Calculated properties

Within MACE-MPA-0 (machine-learned potential), MoNi2P2 (P-3m1) is found to have a C44 of 78.66 GPa, a Poisson's ratio (Hill) of 0.342, a polycrystalline longitudinal elastic wave velocity vl of 5.932 km/s, an aggregate shear-wave velocity VS of 2.911 km/s and a θD^el of 413.5 K.
Within HSE06+BSE, Li3MoO3F3 (#146) (ε_biax = -2% in the (0001) plane) is found to have an exciton binding energy (lowest direct state) of 2.913 eV, a photon energy of the first optically allowed exciton resonance of 4.151 eV and a n(589 nm) with excitonic effects of 1.813.
InGaCdO4 (#160) was studied in PET-MAD-S 1.6 (machine-learned potential) (remark: without LO-TO splitting), where its highest phonon wavenumber at q = 0 (without LO–TO splitting) equals 623 1/cm.
Within DFT-HSE06, Sr2Cu3Ge (#166) (remark: without LO-TO splitting) is found to have a highest phonon wavenumber at q = 0 (without LO–TO splitting) of 151 1/cm.
Ag2GeMoN4 (#82) was studied in r2SCAN+rVV10, where its volume per atom equals 13.5 Å^3/atom.
Within DFT-r2SCAN, SrRuGa3 (#107) is found to have a c-axis resistivity scaling figure of merit (ρ0λ) of 25.44 10⁻¹⁶ Ω m².
Within DFT-HSE06, ScPdSi (#187) is found to have a volume per atom of 16.5 Å^3/atom.
Within DFT-HSE06, gallium orthotantalate (GaTaO4) (#65) (uniaxial strain ∥ [010]: +2%) is found to have a cell parameter a of 6.471 Å, a b of 6.828 Å, a unit-cell parameter c of 3.007 Å, a density of 7.866 g/cm³, a mean nearest-neighbor separation of 1.972 Å and a smallest first-neighbour distance of oxygen of 1.962 Å.
Ti2SnSSe5 (P3m1) was studied in HSE06+D3(BJ), where its volume per atom equals 21.5 Å^3/atom.
Ag2B2SeTe3 (#5) (ε_biax = -1.5% in the (001) plane) was studied in r2SCAN0, where its theoretical minimum direct band gap equals 2.490 eV.
LaRu2GeAs (I4mm) was studied in optB86b-vdW, where its average DOS within approximately ±0.2 eV of the Fermi level equals 0.460 states/eV per atom.
Within DFT-HSE06, NbMn4Al (#216) is found to have an average DOS within approximately ±0.2 eV of the Fermi level of 0.077 states/eV per atom, a degree of spin polarisation around EF of 37.27 % and a maximum site-projected spin moment of 4.107 μ_B.
ordered Ge0.8Si0.2 (#160) was studied in DFT-r2SCAN (remark: without LO-TO splitting), where its highest phonon wavenumber at q = 0 (without LO–TO splitting) equals 399 1/cm.
LaFeCo2 (R-3m) was studied in DFT-HSE06, where its volume per atom equals 20.1 Å^3/atom.
PtRh (R-3m) was studied in PBEsol+DMFT, where its long-time d-shell moment in the paramagnet (maximum over sites) equals 0.182 μ_B, its largest instantaneous d-shell magnetic moment equals 1.297 μ_B and its quasiparticle mass renormalisation equals 1.148.
Te3SeO8 (#5) was studied in MS-B86bl (remark: doubtful: the cell and its end members may not have kept one structure), where its enthalpy of mixing ΔH_mix from the P41212 end members TeO2 and SeO2 equals 3.51 meV/atom.
KSrRhH6 (F-43m) was studied in DFT (LDA) (remark: doubtful: it includes the strain energy of another functional's geometry), where its formation enthalpy equals -0.63 eV atom⁻¹.
MgPt2In (#139) (ε_biax = -3% in the (001) plane) was studied in DFT-HSE06, where its lowest optical phonon frequency at Γ (imaginary shown as negative) equals 87.41 1/cm.
Ag3Te2 (#99) was studied in DFT-HSE06, where its average DOS within approximately ±0.2 eV of the Fermi level equals 0.402 states/eV per atom.
Pd3HgO6 (#65) was studied in PET-OMat-S (machine-learned potential), where its bulk modulus B equals 165 GPa.
AlBAs2 (#115) (ε_biax = -1% in the (001) plane) was studied in RS-DDH, where its theoretical band gap Eg equals 1.05 eV.
NbPd3Zn2 (P4/mmm) was studied in DFT-r2SCAN, where its resistivity ρ at 300 K equals 15.2 micro-ohm cm.
Within DFT-r2SCAN, Pd2CoAu (#123) is found to have a lowest optical phonon frequency at Γ (imaginary shown as negative) of 74.47 1/cm.
Within DFT-HSE06, Ge2Bi2S2Te3 (#160) is found to have a theoretical minimum direct band gap of 1.014 eV.